[Cu(C₄H₅NO₄)(H₂O)₂] in aqueous solution, square pyramidal, doublet, ligand bound by 1 amine N and 2 carboxyl O; ligand, in any protonation state: L-aspartate
functional: B3LYP-D4/C-PCM with 12 explicit outer waters
mean bond length from Cu to the ligand's amine N: 1.996 Å
mean bond length from Cu to the ligand's carboxyl O: 2.152 Å
mean bond length from Cu to water: 1.998 Å
number of hydrogen bonds donated to the outer waters: 5
number of hydrogen bonds accepted from the outer waters: 7